First-principles data

At the DFT-r2SCAN level, the (100) surface of anhydrite (CaSO4) (Cmcm) (3.5 Å film) shows a surface energy γ of 0.43 J/m^2. According to DFT-PBEsol, a (010) slab of orthorhombic CoAuSi2 (Pmn2_1) (11.0 Å thick layer) (remark: doubtful: it includes the strain energy of another functional's geometry) has a surface energy γ of 1.49 J/m^2. At the DFT-PBE level, a (110) slab of cubic NiPdSi (F-43m) (9.8 Å thick layer) shows a surface energy γ of 1.25 J/m^2. According to DFT-r2SCAN, a (110) slab of B1 PbS (6.4 Å thick layer) (remark: doubtful: it includes the strain energy of another functional's geometry) has a surface energy γ of 0.67 J/m^2.